First-principles data

r2SCAN on r2SCAN+rVV10 geometries run on silicon-rich amorphous SiN:H containing 13 at.% hydrogen (modeled as Si52N56H16), one He atom, at one cell's bottleneck, in a ring of 6 Si and 4 N atoms, centred 1.85 Å from the nearest atom of the undisturbed glass, closest contact He to N 2.12 Å (remark: not checked against measurements; the glass is a bond-switching model) finished: overall permeation barrier along the optimal minimum-energy path (MEP) through the glass, referenced to the isolated gas species = 1.25 eV, migration barrier from the lowest-energy site to the highest saddle point on the most favorable path through the glass = 1.22 eV
rev-vdW-DF2 on r2SCAN+rVV10 geometries run on As2Se3 (amorphous), one H2O molecule, at the migration bottleneck of one glass model, centred 1.99 Å from the nearest atom before gas insertion, tightest contact 2.32 Å from guest H to host Se (remark: not checked against measurements; a learned potential made the glass; one of the path's saddles is unconfirmed, so the barrier may be too low; a lower path may be missing) finished: overall permeation barrier along the optimal minimum-energy path (MEP) through the glass, referenced to the isolated gas species = 0.26 eV, migration barrier from the lowest-energy site to the highest saddle point on the most favorable path through the glass = 0.80 eV